nickel trialuminide (NiAl3) [C2/m, no. 12], (010) surface, 5.6 Å thick layer by LDA => specific surface energy 1.44 J/m^2
hafnium oxide (HfO2) [Pbca, no. 61], (001) surface, 10.1 Å thick layer by SevenNet-l3i5+D3(BJ) (machine-learned potential) => specific surface energy 1.94 J/m^2
monoclinic tungsten diphosphide (100) surface, 11.2 Å thick layer by PET-MAD-S 1.6 (machine-learned potential) => specific surface energy 1.58 J/m^2
PtTiSi2 (100) surface [Pmn2_1, no. 31], 7.1 Å thick layer by PBE (remark: doubtful: it includes the strain energy of another functional's geometry) => specific surface energy 1.77 J/m^2
HfTiSi2 [P21/m], (010) surface, 5.5 Å film by SevenNet-0 (machine-learned potential) => specific surface energy 1.86 J/m^2
α-Ti3Au (111) surface, 9.3 Å thick layer by PET-OMAD-S (machine-learned potential) => specific surface energy 1.88 J/m^2
β-germanium nitride (0001) surface [P6_3/m, no. 176], 7.7 Å thick layer by PET-OMat-S (machine-learned potential) => specific surface energy 1.95 J/m^2
rubidium aluminate (RbAlO2) [Pna2_1, no. 33], (010) surface, 8.0 Å thick layer by PBEsol (remark: doubtful: it includes the strain energy of another functional's geometry) => specific surface energy 1.15 J/m^2
ordered Cd0.25Zn0.75O (010) surface [Cm, no. 8], 8.3 Å thick layer by MACE-MPA-0 (machine-learned potential) => specific surface energy 0.75 J/m^2
Na2TeO3 [Pma2], (100) surface, 21.2 Å film by PET-OMAD-S (machine-learned potential) => specific surface energy 0.39 J/m^2
AlBNP (010) surface [Cm, no. 8], 7.7 Å thick layer by PET-MAD-S 1.6 (machine-learned potential) => specific surface energy 0.83 J/m^2
orthorhombic magnesium silicon nitride (010) surface, 6.5 Å thick layer by PET-OMat-S (machine-learned potential) => specific surface energy 1.93 J/m^2
Zr2N2S (11-20) surface [P6_3/mmc, no. 194], 7.1 Å thick layer by LDA => specific surface energy 1.79 J/m^2
Mo3NaSe3 (0001) surface [P6_3/m, no. 176], 4.5 Å thick layer by PBEsol => specific surface energy 1.09 J/m^2
Zr2CSi (010) surface [Pmc2_1, no. 26], 15.1 Å thick layer by optB86b-vdW (remark: doubtful: it includes the strain energy of another functional's geometry) => specific surface energy 2.23 J/m^2
ordered TaW1.5Mo0.5 (010) surface [Cmm2, no. 35], 6.8 Å thick layer by PBEsol => specific surface energy 3.24 J/m^2
dimanganese boride (Mn2B) [I4/mcm, no. 140], (101) surface, 8.0 Å thick layer by BLYP (remark: doubtful: it includes the strain energy of another functional's geometry) => specific surface energy 2.88 J/m^2
InAg2 (11-20) surface [R3m, no. 160], 6.1 Å thick layer by r2SCAN (remark: doubtful: it includes the strain energy of another functional's geometry) => specific surface energy 0.68 J/m^2
α-quartz germanium dioxide (0001) surface, 7.6 Å thick layer by PBE (remark: doubtful: it includes the strain energy of another functional's geometry) => specific surface energy 0.85 J/m^2
AlW2Si3 (110) surface [P4mm, no. 99], 6.9 Å thick layer by PET-OMAD-S (machine-learned potential) => specific surface energy 2.39 J/m^2
molybdenum phosphide (MoP) [P-6m2, no. 187], (11-20) surface, 11.2 Å thick layer by MACE-MPA-0 (machine-learned potential) => specific surface energy 2.24 J/m^2
lithium-intercalated graphite (LiC6), (10-10) surface, 7.5 Å thick layer by MACE-MPA-0 (machine-learned potential) => specific surface energy 3.72 J/m^2
ScYN2 (110) surface [P4/mmm, no. 123], 7.0 Å thick layer by r2SCAN (remark: doubtful: it includes the strain energy of another functional's geometry) => specific surface energy 1.08 J/m^2
ordered In0.4Ga0.6P0.2As0.8 (11-20) surface [R3m, no. 160], 4.1 Å thick layer by PET-OMAD-S (machine-learned potential) => specific surface energy 0.52 J/m^2
rock salt scandium nitride (110) surface [Fm-3m, no. 225], 9.6 Å thick layer by PBEsol => specific surface energy 3.00 J/m^2
GeC5 [P3m1], (11-20) surface, 4.1 Å film by LDA (remark: doubtful: it includes the strain energy of another functional's geometry) => specific surface energy 1.93 J/m^2
ordered Mg0.5Zn0.5S0.5Se0.5 (11-20) surface [P3m1, no. 156], 8.1 Å thick layer by PBE => specific surface energy 0.40 J/m^2
B2NP [P3m1], (11-20) surface, 4.3 Å film by revPBE (remark: doubtful: it includes the strain energy of another functional's geometry) => specific surface energy 0.38 J/m^2
silver sulfide (Ag2S) [Cmcm, no. 63], (010) surface, 10.4 Å thick layer by PBEsol => specific surface energy 0.24 J/m^2
NbTiSi4 (110) surface [F222, no. 22], 4.1 Å thick layer by MACE-MPA-0 (machine-learned potential) => specific surface energy 1.88 J/m^2
Heusler MnCo2Sb [Fm-3m], (110) surface, 6.3 Å film by PBEsol => specific surface energy 1.63 J/m^2
ordered In0.75Al0.25P (11-20) surface [P3m1, no. 156], 6.1 Å thick layer by PBEsol+D3 (remark: doubtful: it includes the strain energy of another functional's geometry) => specific surface energy 0.88 J/m^2